With DFT-r2SCAN, we obtain for CuAlPt₂W₂ (space group P2₁/m) an electronic density of states near the Fermi level (within about 0.4 eV) of 0.502 states/eV per atom. With optPBE-vdW, we obtain for CdZnPd₈Mg₆ (space group Cmmm) an electronic density of states near the Fermi level (within about 0.4 eV) of 0.295 states/eV per atom. Calculations on tantalum disulphide (space group Pa-3) with DFT-PBEsol yield an electronic density of states near the Fermi level (within about 0.4 eV) of 0.869 states/eV per atom. Calculations on SnV₂HfS₈ (space group P2/m) (ferromagnetic configuration) with DFT-r2SCAN yield an electronic density of states near the Fermi level (within about 0.4 eV) of 0.382 states/eV per atom, a spin polarization ratio near the Fermi energy of 79.56 % and a largest atomic spin magnetic moment of 1.233 Bohr magnetons. With DFT (LDA), we obtain for In₃Se₃S (space group R-3m) an electronic density of states near the Fermi level (within about 0.4 eV) of 0.325 states/eV per atom. Calculations on NiVBaAs₂ (space group I-4m2) (parallel (FM) spin order) with DFT-PBEsol yield an electronic density of states near the Fermi level (within about 0.4 eV) of 0.579 states/eV per atom, a spin polarization ratio near the Fermi energy of 39.36 % and a largest atomic spin magnetic moment of 1.107 Bohr magnetons. With DFT-HSE06, we obtain for Cu₉NiPt₂ (space group Cmmm) (biaxially strained by +4.5% in the (001) plane) an electronic density of states near the Fermi level (within about 0.4 eV) of 0.280 states/eV per atom. Calculations on TiMo3SSe7 (space group Cm) (at 4 GPa) with r²SCAN+rVV10 yield an electronic density of states near the Fermi level (within about 0.4 eV) of 0.289 states/eV per atom.